First-principles data

ωB97M-V/SMD//B3LYP-D4 gives the aqueous-phase attack of H2O on the oxide of SiGe (modeled by the Ge(OH)₃-OSiH₃ cluster) with rupture of the Ge–O bond (1 further explicit water, in pure water, associative path) (remark: this method missed its lab check) an electronic energy of the reactant complex relative to the separated reactants of -36.5 kJ/mol, an electronic energy of the first transition state relative to the separated reactants (Ge-O forms) of -18.4 kJ/mol, an electronic energy of the intermediate relative to the separated reactants (adduct) of -27.3 kJ/mol, an electronic energy of the second transition state relative to the separated reactants (Ge-O breaks and 2 H transfers) of 23.5 kJ/mol and an electronic energy of the product complex relative to the separated reactants of -23.6 kJ/mol.
ωB97M-V/SMD//B3LYP-D4 gives the aqueous cleavage of the Si-O bond of Si(OSiH3)3-OH (a cluster model of SiO2) by water (helped by F⁻) (3 further explicit waters, etchant at 1 mol/L, associative path) (remark: this method missed its lab check) an electronic energy of the reactant complex relative to the separated reactants of -54.2 kJ/mol, an electronic energy of the first transition state relative to the separated reactants (Si-O forms and 2 H transfers) of -3.5 kJ/mol, an electronic energy of the first intermediate relative to the separated reactants (adduct) of -18.5 kJ/mol, an electronic energy of the second transition state relative to the separated reactants (2 H transfers) of -2.4 kJ/mol, an electronic energy of the second intermediate relative to the separated reactants (adduct) of -29.5 kJ/mol and an electronic energy of the third transition state relative to the separated reactants (Si-O breaks) of -25.0 kJ/mol.
ωB97M-V/SMD//B3LYP-D4 gives the wet-etch step in which HCl in water breaks the Ga-As bond of the GaAs cluster model Ga(OH)₂(H₂O)-AsH₂ (via initial addition of the incoming ligand to the metal, 1 M etchant as a preformed complex, 3 added explicit waters) (remark: this method missed its lab check; includes the metal's uptake of water; the metal may hold too few waters) an electronic energy of the reactant complex relative to the separated reactants of -102.3 kJ/mol, an electronic energy of the first transition state relative to the separated reactants (Ga-Cl forms) of -80.2 kJ/mol, an electronic energy of the first intermediate relative to the separated reactants (with the bond whole and a new group other than water on the metal) of -113.9 kJ/mol, an electronic energy of the second transition state relative to the separated reactants (H transfer) of -29.7 kJ/mol, an electronic energy of the second intermediate relative to the separated reactants (with the bond whole and a new group other than water on the metal) of -79.9 kJ/mol and an electronic energy of the third transition state relative to the separated reactants (Ga-As breaks) of -78.5 kJ/mol.
ωB97M-V/SMD//B3LYP-D4 gives Si-O bond cleavage in Si(OH)₃-OH by HF₂⁻ in aqueous solution (microsolvated by 2 extra waters, 1 mol/L etchant, associative route) (remark: this method missed its lab check) an electronic energy of the reactant complex relative to the separated reactants of -52.1 kJ/mol, an electronic energy of the first transition state relative to the separated reactants (Si-F forms) of -16.4 kJ/mol, an electronic energy of the intermediate relative to the separated reactants (adduct) of -38.1 kJ/mol, an electronic energy of the second transition state relative to the separated reactants (Si-O breaks and H transfer) of -30.6 kJ/mol and an electronic energy of the product complex relative to the separated reactants of -68.4 kJ/mol.